Calculated properties

CsAuI2 (I4/mcm) was studied in GGA-PBE, where its volume equals 51 Å³/atom.
Within r2SCAN meta-GGA, LaPt4Sn12 (Im-3) is found to have a volume of 25 Å³/atom.
CsBeAuS2 (#69) was studied in HSEsol, where its calculated least direct gap equals 2.34 eV, its calculated band gap with spin-orbit coupling equals 1.89 eV, its density equals 5.55 g/cm³ and its energy above competing phases equals 30 meV/atom.
Within r2SCAN meta-GGA, BaMn2N2 (#164) is found to have a volume of 15 Å³/atom.